DFT results

| formula | case | theory | remark | forward intrinsic coercive field (maximum-slope estimate from the switching path) [MV/cm] | intrinsic coercive field from max. dE/dP along the path, backward switching [MV/cm] |
|---|---|---|---|---|---|
| polar Pca2₁ Hf₀.₅Zr₀.₅O₂ containing Zn on 3.12% of cation sites together with compensating O-site vacancies on 1.56% of O sites | (001) film, -2% biaxial strain, Zr₁₆Hf₁₅ZnO₆₃ SQS cell, homogeneous polarization switching via Pbcm with O crossing the cation planes | DFT (r2SCAN) | the same calculation in r2SCAN+rVV10 missed its lab check; real films switch at far lower fields | 17.7 | 18.2 |
| AlN (wurtzite, overall cation-site occupancy: Mg 25%, Hf 25%, dopants only in every other basal plane) | stress: 0, cell: Al₂₄Mg₁₂Hf₁₂N₄₈, polarization switching: homogeneous, path: via layered hexagonal | DFT (r2SCAN) | the same calculation in r2SCAN+rVV10 missed its lab check; real films switch at far lower fields | 11.3 | 11.3 |
| wurtzite AlN with Mg on 6.25% of the cation sites and Mo on 2.08% of the cation sites | stress-free, one quasi-random Al44Mg3MoN48 cell, uniform polarization reversal through the layered hexagonal structure | r2SCAN+rVV10 | this method missed its lab check; real films switch at far lower fields | 25.4 | 26.6 |
| wurtzite AlN with Be on 4.17% of the cation sites and Zr on 4.17% of the cation sites | stress-free, one quasi-random Al44Be2Zr2N48 cell, uniform polarization reversal through the layered hexagonal structure | DFT (PBEsol) | the same calculation in r2SCAN+rVV10 missed its lab check; real films switch at far lower fields | 23.2 | 23.4 |
| polar orthorhombic (Pca21) HfO2 with Y on 12.5% of the cation sites and compensating vacancies on 3.12% of the O sites, with the dopants filling adjacent cation planes in turn, normal to the polar phase's b axis | stress-free, Hf28Y4O62 cell, uniform polarization reversal with the polar and spacer layers swapping roles | DFT-LDA | the same calculation in r2SCAN+rVV10 missed its lab check; real films switch at far lower fields | 11.0 | 5.8 |
| Zn₀.₆₇Mg₀.₃₃O:S (wurtzite, 8.33% of anion sites substituted) | zero stress, single Zn₃₂Mg₁₆O₄₄S₄ SQS, homogeneous polarization switching via the nonpolar h-BN-like phase | DFT (PBEsol) | the same calculation in r2SCAN+rVV10 missed its lab check; real films switch at far lower fields | 15.3 | 14.3 |
| polar Pca2₁ HfO₂ containing Sc on 6.25% of cation sites together with compensating O-site vacancies on 1.56% of O sites | (111) film, -1% biaxial strain, Hf₃₀Sc₂O₆₃ SQS cell, homogeneous polarization switching via Pbcm with O crossing the cation planes | DFT-LDA | the same calculation in r2SCAN+rVV10 missed its lab check; real films switch at far lower fields | 20.8 | 20.9 |
| polar Pca2₁ Hf₀.₅Zr₀.₅O₂ containing Be on 3.12% of cation sites together with compensating O-site vacancies on 1.56% of O sites | (001) film, 0% biaxial strain, Zr₁₆Hf₁₅BeO₆₃ SQS cell, homogeneous polarization switching via Pbcm with O crossing the cation planes | DFT-LDA | the same calculation in r2SCAN+rVV10 missed its lab check; real films switch at far lower fields | 15.4 | 15.5 |